DFT results

A surface Ir atom (bonded to 9 Ir, and to W of the adsorbate; level with the adsorbate-free surface's top heavy atom) beside reacted WCl6 (split into Cl5W (on Ir) and Cl (on Ir)) on bare Ir(111) slab (coverage 0.98 per nm²) was studied in RPBE ΔSCF on r2SCAN+rVV10 geometries (remark: its lab check passed, but had no case like this; other products may be lower), where its iridium 4f7/2 electron binding energy below the Fermi level after calibration against a single experimental peak equals 60.56 eV and its Ir 4f7/2 relative binding energy (substrate line set to zero) equals -0.25 eV.